Calculations on CrTe5 in #63 with rev-vdW-DF2 (remark: doubtful: it includes the strain energy of another functional's geometry) yield an E_form of 0.1 eV/atom.